DFT results

compound	space group	theory	result
MgZr4SnC2	P-6m2	r²SCAN	Fermi-level density of states g(EF) in the presence of SOC 0.44 per eV per atom
Y2Sc4Au3C3	C2/c	r²SCAN	Fermi-level density of states g(EF) in the presence of SOC 0.61 per eV per atom
tetragonal Pt4La2Sb3As	P-4m2, no. 115	r²SCAN	Fermi-level density of states g(EF) in the presence of SOC 0.32 per eV per atom
orthorhombic AuRhLa	Pmma, no. 51	r²SCAN	Fermi-level density of states g(EF) in the presence of SOC 0.58 per eV per atom
tetragonal AuNb5Ta4	P4/mmm, no. 123	r²SCAN	Fermi-level density of states g(EF) in the presence of SOC 1.05 per eV per atom
TiPt3	P63/mmc	r²SCAN	Fermi-level density of states g(EF) in the presence of SOC 0.21 per eV per atom; cohesion energy calculated with SO coupling 5.91 eV/atom
monoclinic Nb2Ta4C3As3	C2/c, no. 15	r²SCAN	Fermi-level density of states g(EF) in the presence of SOC 0.30 per eV per atom
hexagonal Pb3Zr5P	P63/mcm, no. 193	r²SCAN	Fermi-level density of states g(EF) in the presence of SOC 0.48 per eV per atom
tetragonal GaPt4Si	P4/mmm, no. 123	r²SCAN	Fermi-level density of states g(EF) in the presence of SOC 0.14 per eV per atom
Y2PtGeSi	C2/m	r²SCAN	Fermi-level density of states g(EF) in the presence of SOC 0.54 per eV per atom
monoclinic UY2EuN4	P21/m, no. 11	r²SCAN	Fermi-level density of states g(EF) in the presence of SOC 0.50 per eV per atom
orthorhombic Au10AgBa	Pmmm, no. 47	r²SCAN	Fermi-level density of states g(EF) in the presence of SOC 0.25 per eV per atom
rhombohedral CoAgTe2	R-3m, no. 166	r²SCAN+rVV10	Fermi-level density of states g(EF) in the presence of SOC 0.35 per eV per atom
Pd5SnTe2	I4/mmm	r²SCAN+rVV10	Fermi-level density of states g(EF) in the presence of SOC 0.34 per eV per atom
tetragonal Pt5Rh4Ti4	I4/m, no. 87	r²SCAN	Fermi-level density of states g(EF) in the presence of SOC 0.53 per eV per atom; cohesion energy calculated with SO coupling 5.85 eV/atom
cubic IrFeZrSc	F-43m, no. 216	r²SCAN	Fermi-level density of states g(EF) in the presence of SOC 0.37 per eV per atom; cohesion energy calculated with SO coupling 5.72 eV/atom
monoclinic Ir3La6Ge	P21/m, no. 11	r²SCAN	Fermi-level density of states g(EF) in the presence of SOC 0.57 per eV per atom
Ga12Al6Sn	R-3m	r²SCAN	Fermi-level density of states g(EF) in the presence of SOC 0.34 per eV per atom
AgReCl6	R-3	r²SCAN	Fermi-level density of states g(EF) in the presence of SOC 0.37 per eV per atom
rhombohedral Sn2Ag2Mg2La	R-3m, no. 166	r²SCAN	Fermi-level density of states g(EF) in the presence of SOC 0.29 per eV per atom
orthorhombic Sn2AlLa2	Immm, no. 71	r²SCAN	Fermi-level density of states g(EF) in the presence of SOC 0.39 per eV per atom
hexagonal ReB2	P63/mmc, no. 194	r²SCAN	Fermi-level density of states g(EF) in the presence of SOC 0.20 per eV per atom
monoclinic Sn3Pb2Se6	C2/m, no. 12	r²SCAN+rVV10	Fermi-level density of states g(EF) in the presence of SOC 0.15 per eV per atom
cubic PdBiS	P213, no. 198	r²SCAN	Fermi-level density of states g(EF) in the presence of SOC 0.38 per eV per atom
monoclinic TiHfTe4	P2/m, no. 10	r²SCAN+rVV10	Fermi-level density of states g(EF) in the presence of SOC 0.36 per eV per atom
orthorhombic IrSc3Y3Ge2	Amm2, no. 38	r²SCAN	Fermi-level density of states g(EF) in the presence of SOC 0.49 per eV per atom
orthorhombic Al3Ru4Hf	Pmmm, no. 47	r²SCAN	Fermi-level density of states g(EF) in the presence of SOC 0.74 per eV per atom; cohesion energy calculated with SO coupling 5.89 eV/atom
T2-W5SiB2	-	r²SCAN	Fermi-level density of states g(EF) in the presence of SOC 0.48 per eV per atom; cohesion energy calculated with SO coupling 7.13 eV/atom
tetragonal Sn4AgRh	I4/mcm, no. 140	r²SCAN	Fermi-level density of states g(EF) in the presence of SOC 0.31 per eV per atom
monoclinic PtTe5	P2/m, no. 10	r²SCAN+rVV10	Fermi-level density of states g(EF) in the presence of SOC 0.26 per eV per atom
CsCl-type AuLi	-	r²SCAN	Fermi-level density of states g(EF) in the presence of SOC 0.21 per eV per atom
orthorhombic Al6HfSc5	Immm, no. 71	r²SCAN	Fermi-level density of states g(EF) in the presence of SOC 0.45 per eV per atom; cohesion energy calculated with SO coupling 4.40 eV/atom